DFT results

Calculations on KTlBr2 (R-3m) (in the unit cell of KTlI2) with N12 yield a K0 of 5 GPa.